DFT results

| Compound | Symmetry | System | Functional | Remark | Result |
|---|---|---|---|---|---|
| alpha-aluminium oxide | #167 | vanadium-for-Al substitution, -1 charge state, S = 3/2, symmetry close to C3 | DD-PBE0 on HSE06 geometries | - | total spin population on the Al atoms 0.04 electrons; total spin population on the O atoms 0.29 electrons; total spin population on the V atoms 2.66 electrons |
| wurtzite AlN | P63mc | Li on Al's site next to Mg on Al's site, charge -1, spin 1, about Cs symmetry | r2SCAN on HSE06 geometries | - | total spin population on the Al atoms 0.00 electrons; total spin population on the Li atoms 0.06 electrons; total spin population on the Mg atoms 0.00 electrons; total spin population on the N atoms 1.94 electrons |
| tetragonal germanium oxide | - | pair made of an Al-for-Ge substitution and an Al-for-Ge substitution, net charge -1, electron spin 1/2, roughly Cs local symmetry | PBEsol on HSE06 geometries | - | total spin population on the Al atoms -0.01 electrons; total spin population on the Ge atoms -0.03 electrons; total spin population on the O atoms 1.03 electrons |
| HZO | #7 | pair made of an Al-for-Hf substitution and an Al-for-Zr substitution, spin-1/2 center of approximate C1 symmetry in the -1 charge state, polar o-phase, Hf and Zr ordered on alternate (001) planes | r2SCAN on HSE06 geometries | this charge is never the stable one | total spin population on the Al atoms -0.01 electrons; total spin population on the Hf atoms -0.01 electrons; total spin population on the O atoms 1.03 electrons; total spin population on the Zr atoms -0.01 electrons |